DFT results

* SrPtSb (P-6m2, hexagonal), neutral H interstitial, 24-atom supercell, referenced to the pure elements: AM05 formation energy -0.26 eV
* Zr3SnO8 (Immm): r²SCAN+rVV10 (remark: doubtful: it includes the strain energy of another functional's geometry) formation energy -3.33 eV/atom
* TiSn2S4Te2 (Cm, monoclinic): rVV10 density 4.669 g/cm³, mean distance to the nearest neighbour 2.607 Å, lattice constant a 14.40 Å, lattice constant b 3.760 Å, lattice constant c 8.969 Å, β of the conventional cell 101.5 °
* Pt4Se3S (P-1): SCAN (remark: doubtful: it includes the strain energy of another functional's geometry) energy of mixing from PtS and PtSe in the P42/m structure 4.710 meV/atom